Simulation summary

At the revPBE level, PdNi3 (Cmmm) (-3.6% biaxial strain in the (100) plane) shows an average DOS within approximately ±0.2 eV of the Fermi level of 1.492 states/eV per atom, a spin polarization ratio near the Fermi energy of -75.94 % and a largest single-site spin moment (m_max) of 0.749 Bohr magnetons.
According to HSEsol, Sr3Fe2O5 (Immm) has a net magnetic moment μ of 0.80 Bohr magnetons per atom.